Compound  Space group  Case  Method  Remark  Result
NbCo4Pt  F-43m  -  DFT (PBEsol)  -  magnetic moment 0.76 μ_B/atom
trigonal WMo₂S₄Se₂  P3m1  -  HSE06+D3(BJ)  doubtful: it includes the strain energy of another functional's geometry  formation enthalpy -0.88 eV atom⁻¹
trigonal Hf₃FeCo₂  P-3m1  -  MACE-MPA-0 (machine-learned potential)  -  G_VRH 63.08 GPa; Young's modulus (Voigt–Reuss–Hill average) 164.8 GPa; elastic stiffness constant C11 226.6 GPa; elastic stiffness constant C12 100.4 GPa; elastic stiffness constant C13 100.0 GPa; elastic stiffness constant C33 224.2 GPa
trigonal Sr₃PbSn₂O₉  P-3m1  -  DFT (PBEsol)  -  theoretical Eg (direct) 0.497 eV
trigonal NbW₂MoTe₈  P3m1  -  r2SCAN meta-GGA  doubtful: it includes the strain energy of another functional's geometry  formation enthalpy -0.24 eV atom⁻¹
tetragonal SmSnO  P4/nmm  with the lattice vectors of LuSnO  HSE06 hybrid DFT  -  theoretical Eg 0.00 eV
TaV3Ir2Co4  Cmmm  -  r2SCAN meta-GGA  -  formation enthalpy -0.23 eV atom⁻¹
monoclinic TaNbN  Cm  -  r2SCAN meta-GGA  -  cell parameter a 5.299 Å; lattice parameter b 9.181 Å; length of lattice vector c 4.956 Å; theoretical density 11.90 g/cm3; nearest-neighbor distance averaged over all atoms 2.152 Å; cell angle beta (conventional cell) 90.01 deg
VFe5Al2  R-3m  -  r2SCAN meta-GGA  doubtful: the cell isn't fully relaxed  volume 11.6 Å³/atom
monoclinic CCl₃F₃Si  C2/m  -  r2SCAN+D3(BJ)  without LO-TO splitting  ω_max(Γ) 1197 cm-1
tetragonal NbMo₈  I4/mmm  -  PET-OMat-S (machine-learned potential)  -  formation enthalpy -0.04 eV atom⁻¹
Ca4PdO6  R-3c  -  SevenNet-l3i5+D3(BJ) (machine-learned potential)  -  formation enthalpy -2.41 eV atom⁻¹